DFT results

According to r2SCAN+rVV10, Rh3SbTe5 [Cm] has a volume of 23.6 Å³/atom.